## Tl₆SI₄ (P4/mnc), neutral thallium vacancy (VTl) (site 1 of 2), vs. pure elements, 44 atoms/cell
BEEF-vdW results
remark: doubtful: it includes the strain energy of another functional's geometry
formation energy E_f: 1.8 eV